First-principles data

crystal, system, method, remark, result
reaction Rh(EtCp)(cod)* → Rh(cyclo[C(CHCH3)CHCHCHCH])(cod)* + H* on Rh(211) precovered with 7.9 NH per nm², "1.78 nm² cell, cod: 1,5-cyclooctadiene", rev-vdW-DF2, -, "carbon-hydrogen distance in the activated complex (bond being broken) 1.54 Å; ν‡ (magnitude of the imaginary frequency, fixed slab) 855 1/cm; net charge on the adsorbate at the saddle point (Bader partitioning) -0.07 e; ΔE_ZPE‡ for the forward reaction -0.16 eV"
bond scission of adsorbed CHCHCHCHCHCH that gives CHCHCHCHCHC* and H* on platinum (111), -, rev-vdW-DF2, -, "carbon-hydrogen distance in the activated complex (bond being broken) 1.47 Å; ν‡ (magnitude of the imaginary frequency, fixed slab) 732 1/cm; net charge on the adsorbate at the saddle point (Bader partitioning) -0.12 e; ΔE_ZPE‡ for the forward reaction -0.16 eV"
reaction Ni(CH2CHCH2)(Cp)* → Ni(cyclo[CCHCHCHCH])(CH2CHCH2)* + H* on Al-terminated NiAl(100), -, rev-vdW-DF2, -, "carbon-hydrogen distance in the activated complex (bond being broken) 1.54 Å; ν‡ (magnitude of the imaginary frequency, fixed slab) 1292 1/cm; net charge on the adsorbate at the saddle point (Bader partitioning) -3.60 e; ΔE_ZPE‡ for the forward reaction -0.15 eV"
reaction Mo((CH3)3CN)2(N(CH3)2)2* + O* → Mo(CH3C(CH2)(CH3)N)((CH3)3CN)(N(CH3)2)2* + OH* on Mo(321) precovered with 7.8 O per nm², supercell area of 1.67 nm², rev-vdW-DF2, "the layer rearranges into a higher form than its reference, and a lower one may exist", "carbon-hydrogen distance in the activated complex (bond being broken) 1.47 Å; H-O separation at the saddle point for the nascent bond 1.21 Å; ν‡ (magnitude of the imaginary frequency, fixed slab) 1286 1/cm; net charge on the adsorbate at the saddle point (Bader partitioning) -2.16 e; ΔE_ZPE‡ for the forward reaction -0.14 eV"
reaction IrCp(CO)2* → Ir(cyclo[CCHCHCHCH])(CO)2* + H* on Ir(211) precovered with 7.7 O per nm², supercell area of 1.82 nm², rev-vdW-DF2, further bonds break past the saddle, "carbon-hydrogen distance in the activated complex (bond being broken) 1.60 Å; ν‡ (magnitude of the imaginary frequency, fixed slab) 761 1/cm; net charge on the adsorbate at the saddle point (Bader partitioning) 0.04 e; ΔE_ZPE‡ for the forward reaction -0.15 eV"
elementary step CH3C(C)CH* → CH2C(C)CH* + H* on the Al/Cu-terminated θ-CuAl2(101) surface, -, rev-vdW-DF2, -, "carbon-hydrogen distance in the activated complex (bond being broken) 1.80 Å; ν‡ (magnitude of the imaginary frequency, fixed slab) 979 1/cm; net charge on the adsorbate at the saddle point (Bader partitioning) -3.01 e; ΔE_ZPE‡ for the forward reaction -0.20 eV"